Calculated properties

At the PBEsol, at 300 K with vibrations level, LaTiSbO6 in #182 shows a PBEsol volume at 300 K including vibrational effects of 13.62 Å³ per atom.

According to PBEsol, at 300 K with vibrations, Na5Sr6Mg7 in #164 has a PBEsol volume at 300 K including vibrational effects of 35.23 Å³ per atom.

At the PBEsol, at 300 K with vibrations level, WOs3 in #194 shows a PBEsol volume at 300 K including vibrational effects of 14.38 Å³ per atom.